r²SCAN+rVV10 on rescaled r²SCAN geometries predicts that migration of the carbon interstitial in NiSi2 (nickel disilicide) in Fm-3m (remark: not checked against measurements) has a migration barrier for diffusion in three dimensions (without zero-point energy) of 0.54 eV and a migration barrier for diffusion in three dimensions (with zero-point energy from r2SCAN) of 0.52 eV.
PBEsol on rescaled r²SCAN geometries predicts that migration of the chlorine interstitial in W (tungsten) in Pm-3n (remark: not checked against measurements) has a migration barrier for diffusion in three dimensions (without zero-point energy) of 1.09 eV and a migration barrier for diffusion in three dimensions (with zero-point energy from r2SCAN) of 1.06 eV.
r²SCAN gives N migration by the interstitial mechanism in RuO2 in P42/mnm (at rest N takes a site of O and pushes that atom out) (remark: not checked against measurements; run without spin, though r2SCAN would give the crystal moments) a migration barrier for diffusion in three dimensions (without zero-point energy) of 1.38 eV and a migration barrier for diffusion in three dimensions (with zero-point energy) of 1.34 eV.
RPBE on rescaled r²SCAN geometries predicts that P migration by the interstitial mechanism in WC in P-6m2 (at rest P takes a site of C and pushes that atom out) (remark: not checked against measurements; the small cell strains the interstitial, raising its energy; the small cell strains the saddle, raising its energy; one hop wasn't confirmed by a DFT saddle, so a barrier may be higher) has a migration barrier for diffusion in three dimensions (without zero-point energy) of 4.45 eV and a migration barrier for diffusion in three dimensions (with zero-point energy from r2SCAN) of 4.45 eV.
r²SCAN gives migration of the bromine interstitial in TiAl3 (titanium trialuminide) in I4/mmm (in its equilibrium configuration Br kicks out a host Al atom and occupies its site) (remark: not checked against measurements) a migration barrier for diffusion in three dimensions (without zero-point energy) of 1.38 eV and a migration barrier for diffusion in three dimensions (with zero-point energy) of 1.38 eV.
r²SCAN predicts that B migration by the interstitial mechanism in ZrN in Fm-3m (at rest B takes a site of N and pushes that atom out) (remark: not checked against measurements) has a migration barrier for diffusion in three dimensions (without zero-point energy) of 2.68 eV and a migration barrier for diffusion in three dimensions (with zero-point energy) of 2.65 eV.
r²SCAN gives Br migration by the interstitial mechanism in NiSi in Pnma (at rest Br takes a site of Si and pushes that atom out) (remark: not checked against measurements; the small cell strains the interstitial, raising its energy; the small cell strains the saddle, raising its energy; reaching this path from the most stable site may cost more) a migration barrier for diffusion in three dimensions (without zero-point energy) of 2.24 eV and a migration barrier for diffusion in three dimensions (with zero-point energy) of 2.24 eV.
PBEsol on rescaled r²SCAN geometries predicts that He migration by the interstitial mechanism in IrSi in Pnma (on the way He takes a site of Si and pushes that atom out) (remark: not checked against measurements; one hop wasn't confirmed by a DFT saddle, so a barrier may be higher) has a migration barrier for diffusion in three dimensions (without zero-point energy) of 1.74 eV and a migration barrier for diffusion in three dimensions (with zero-point energy from r2SCAN) of 1.69 eV.
r²SCAN on rescaled RPBE geometries predicts that migration of the phosphorus interstitial in Ni (nickel) in Fm-3m (FM) (remark: not checked against measurements; this functional tends to overestimate metals' moments) has a migration barrier for diffusion in three dimensions (without zero-point energy) of 1.11 eV and a migration barrier for diffusion in three dimensions (with zero-point energy from RPBE) of 1.09 eV.
r²SCAN on rescaled RPBE geometries predicts that migration of the phosphorus interstitial in Co (cobalt) in Fm-3m (FM) (remark: not checked against measurements; this functional tends to overestimate metals' moments) has a migration barrier for diffusion in three dimensions (without zero-point energy) of 0.86 eV and a migration barrier for diffusion in three dimensions (with zero-point energy from RPBE) of 0.83 eV.
r²SCAN+rVV10 on rescaled r²SCAN geometries gives migration of the helium interstitial in Pd2Si (palladium silicide) in P-62m (remark: not checked against measurements) a migration barrier for diffusion in three dimensions (without zero-point energy) of 2.03 eV and a migration barrier for diffusion in three dimensions (with zero-point energy from r2SCAN) of 2.03 eV.
r²SCAN predicts that migration of the boron interstitial in AlTa2C in P6_3/mmc (in its equilibrium configuration B kicks out a host C atom and occupies its site) (remark: not checked against measurements; the lowest interstitial has a host atom off its site, which may take a high barrier to reach; in the undisturbed crystal it would dissolve less, bind to vacancies more strongly and perhaps move faster; reaching this path from the most stable site may cost more) has a migration barrier for diffusion in three dimensions (without zero-point energy) of 4.52 eV and a migration barrier for diffusion in three dimensions (with zero-point energy) of 4.49 eV.
r²SCAN predicts that Ar migration by the interstitial mechanism in TiAl in P4/mmm (remark: not checked against measurements; run without spin, though r2SCAN would give the crystal moments; reaching this path from the most stable site may cost more) has a migration barrier for diffusion in three dimensions (without zero-point energy) of 1.31 eV and a migration barrier for diffusion in three dimensions (with zero-point energy) of 1.29 eV.
r²SCAN predicts that migration of the oxygen interstitial in AlTi2N in P6_3/mmc (remark: not checked against measurements) has a migration barrier for diffusion in three dimensions (without zero-point energy) of 5.60 eV and a migration barrier for diffusion in three dimensions (with zero-point energy) of 5.59 eV.
RPBE on rescaled r²SCAN geometries gives migration of the fluorine interstitial in Au (gold) in Fm-3m (remark: not checked against measurements) a migration barrier for diffusion in three dimensions (without zero-point energy) of 0.35 eV and a migration barrier for diffusion in three dimensions (with zero-point energy from r2SCAN) of 0.34 eV.
PBEsol on rescaled r²SCAN geometries gives migration of the bromine interstitial in HfN (hafnium nitride) in Fm-3m (in its equilibrium configuration Br kicks out a host N atom and occupies its site) (remark: not checked against measurements; the small cell strains the interstitial, raising its energy; the small cell strains the saddle, raising its energy) a migration barrier for diffusion in three dimensions (without zero-point energy) of 2.64 eV and a migration barrier for diffusion in three dimensions (with zero-point energy from r2SCAN) of 2.63 eV.
r²SCAN gives migration of the fluorine interstitial in Ti2CN in I4_1/amd (in its equilibrium configuration F kicks out a host N atom and occupies its site) (remark: not checked against measurements; the lowest interstitial has a host atom off its site, which may take a high barrier to reach; in the undisturbed crystal it would dissolve less, bind to vacancies much more strongly and perhaps move faster; reaching this path from the most stable site may cost more) a migration barrier for diffusion in three dimensions (without zero-point energy) of 2.10 eV and a migration barrier for diffusion in three dimensions (with zero-point energy) of 2.10 eV.
RPBE on rescaled r²SCAN geometries gives migration of the boron interstitial in Nb (niobium) in Im-3m (remark: the same calculation in r2SCAN missed its lab check on diffusivities) a migration barrier for diffusion in three dimensions (without zero-point energy) of 0.87 eV and a migration barrier for diffusion in three dimensions (with zero-point energy from r2SCAN) of 0.83 eV.
r²SCAN+rVV10 on rescaled r²SCAN geometries gives migration of the helium interstitial in Ta (tantalum) in P4_2/mnm (remark: not checked against measurements) a migration barrier for diffusion in three dimensions (without zero-point energy) of 0.52 eV and a migration barrier for diffusion in three dimensions (with zero-point energy from r2SCAN) of 0.53 eV.